Calculations on RaTa6O16 [Amm2, No. 38] with r2SCAN + spin-orbit coupling yield a spin-splitting energy ΔE (VB) of 2 meV, a spin-orbit-induced spin splitting in the conduction band of 1 meV and a spin-splitting strength α in the conduction band of 0.12 eV Å.